Calculated properties

Formula & Space group & System & Functional & Near-Fermi-level density of states (DOS, window half-width ≈ 0.4 eV) [states/eV per atom] \\
\hline
MgY$_{3}$O & R$\bar{3}$m, #166 & Ca$_\text{Mg}$ defect, sublattice concentration 1/7 & GGA-PBEsol & 0.823 \\